Calculations on the reaction MoCp(CO)2(NO)* → Mo(cyclo[CCHCHCHCH])(CO)2(NO)* + H* on Mo(321) with optB88-vdW//rev-vdW-DF2 (remark: the same calculation in rev-vdW-DF2 missed its lab check; it probably has a faster way to split) yield an activation energy (Ea) relative to the adsorbed reactant state of 1.32 eV and a transition-state energy relative to the gas-phase reactant of -4.75 eV.
With rev-vdW-DF2, we obtain for side-chain bond scission in cyclo[C(C(C)(CH3))CHCC(C)CHCH]* to form cyclo[C(C(C)(CH2))CHCC(C)CHCH]* and H* on Ru(10-11) (remark: this method missed its lab check) an activation energy (Ea) relative to the adsorbed reactant state of 0.83 eV.